Computed values

| crystal | symmetry | case | theory | remark | result |
|---|---|---|---|---|---|
| rhombohedral Al2PAs | R3m | (11-20) face, slab thickness = 9.9 Å | revPBE | - | electron affinity 4.54 eV |
| SnGe4S7Se3 | - | sheet | PBE | doubtful | electron affinity 5.63 eV |
| tetragonal Cs2LiInCl4 | P4mm | Cl-site S (SCl) (next to 1 Li), 1 out of 16 | PET-OMat-S (machine-learned potential) | - | substitution energy 3.32 eV |
| rhombohedral MgZnSSe | R3m | (11-20) face, slab thickness = 8.0 Å | PBEsol | - | surface energy 0.46 J/m² |
| rhombohedral In2Al3P2As3 | R3m | (11-20) face, slab thickness = 4.0 Å | PET-OMAD-S (machine-learned potential) | - | surface energy 0.61 J/m² |
| AuCu3-type YIn3 | - | (111) face, slab thickness = 5.3 Å | PBEsol | - | density of states within about 0.2 eV of the Fermi level 0.778 states/eV per atom |
| orthorhombic Mg2FeNiF8 | Immm | - | PBEsol | - | mean distance from Fe to its 6 nearest neighbours 2.040 Å |
| rhombohedral PbSnSSe | R3m | - | PBEsol | - | lattice constant a 4.182 Å; lattice constant c 20.49 Å; density 7.016 g/cm³; mean distance to the nearest neighbour 2.921 Å; shortest distance between two atoms 2.881 Å |